formula; case; functional; remark; thermodynamic threshold energy at 0 K [eV]
gas-phase dissociative ionization e⁻ + MgEt(NH2) → MgEt⁺ + NH2 + 2 e⁻; -; CCSD(T)//ωB97X-D3(BJ); not checked against measurements; 10.03
electron-impact dissociative attachment of SiHF2 gas forming SiF2 and H⁻; -; B2GP-PLYP-D3(BJ)//ωB97X-D3(BJ); not checked against measurements; 1.24
the gas-phase dissociative ionization e⁻ + APTES → CH3CH2OSi(OCH2CH3)CH2CH2CH2NH2 + OEt⁺ (rearranged) + 2 e⁻; parent molecule: (3-aminopropyl)triethoxysilane; r²SCAN-D4//ωB97X-D3(BJ); not checked against measurements; 11.19
gas-phase dissociative electron attachment e⁻ + SbH2Ph → SbHPh⁻ + H; -; r²SCAN-D4//ωB97X-D3(BJ); not checked against measurements; 1.18
electron-impact dissociative attachment of PbO2 gas forming PbO and O⁻; -; PBE0-D3(BJ)//ωB97X-D3(BJ); not checked against measurements; 0.28
dissociative electron ionisation of an isolated GaH2I molecule giving neutral GaH2, I⁺ and 2 outgoing electrons; -; PBE0-D3(BJ)//ωB97X-D3(BJ); not checked against measurements; 13.65
gas-phase EI fragmentation SiF3(O2CH) + e⁻ → [SiF2(O2CH)]⁺ + F + 2e⁻; -; r²SCAN-D4//ωB97X-D3(BJ); not checked against measurements; 14.00
gas-phase dissociative ionization e⁻ + Ni(CO)2(NCMe) → Ni(CO)(NCMe) + CO⁺ + 2 e⁻; NCMe: acetonitrile; PBE0-D3(BJ)//ωB97X-D3(BJ); not checked against measurements; 15.23
gas-phase EI fragmentation GeBrI2 + e⁻ → [GeI2]⁺ + Br + 2e⁻; -; CCSD(T)//ωB97X-D3(BJ); not checked against measurements; 10.53
gas-phase ion-pair formation e⁻ + Zn(NMe2)2 → Zn(NMe2)⁺ + NMe2⁻ + e⁻; -; r²SCAN-D4//ωB97X-D3(BJ); not checked against measurements; 9.49
the gas-phase ion-pair formation e⁻ + Ti(OH) → Ti⁺ + OH⁻ + e⁻; -; PBE0-D3(BJ)//ωB97X-D3(BJ); "not checked against measurements; a ground state's spin is unsure"; 9.54
gas-phase dissociative electron attachment e⁻ + Ta(CH2Ph)Cl4 → TaCl4⁻ + CH2Ph; -; B2GP-PLYP-D3(BJ)//ωB97X-D3(BJ); "not checked against measurements; a ground state's spin is unsure; spin-contaminated"; 0.66
gas-phase DEA pathway of GeH3(CF3) with GeH3⁻ as the ionic fragment and CF3 as the neutral fragment; -; ωB97M-V//ωB97X-D3(BJ); not checked against measurements; 1.67
gas-phase ion-pair formation e⁻ + Ti(NHMe)4 → Ti(NHMe)3⁺ + NHMe⁻ + e⁻; -; ωB97M-V//ωB97X-D3(BJ); not checked against measurements; 8.91
the gas-phase dissociative ionization e⁻ + ZnClBr → ZnCl + Br⁺ + 2 e⁻; -; ωB97M-V//ωB97X-D3(BJ); not checked against measurements; 15.51
gas-phase ion-pair formation e⁻ + GaCl2(Me-amd) → GaCl2⁻ + Me-amd⁺ (rearranged) + e⁻; Me-amd: N,N'-dimethylacetamidinato; r²SCAN-D4//ωB97X-D3(BJ); not checked against measurements; 9.22